Formula & Space group & System & Theory & Remark & Result \\
\hline
C$_{14}$H$_{6}$Br$_{2}$O$_{2}$ & P-1 & at 4 GPa & HSE06+D3(BJ) & doubtful & electron effective mass 2.12 electron masses \\
BaIrCu$_{2}$ intermetallic & R-3m & - & v2-sregTM & - & density of states within about 0.2 eV of the Fermi level 0.539 states/eV per atom; mean Fermi velocity 4.177 10⁵ m/s \\
Rh2Co3 & Fmmm & - & PBEsol & - & density of states within about 0.2 eV of the Fermi level 1.635 states/eV per atom; spin polarisation near the Fermi level -49.38 %; largest spin moment on one atom 1.793 μB \\
alpha-Ga$_{2}$O$_{3}$ & R-3c & +1.2% biaxial strain in the (10-10) plane & r2SCAN & - & energy relative to the unstrained cell 3.204 meV/atom; mean in-plane stress, positive in tension 4.568 GPa \\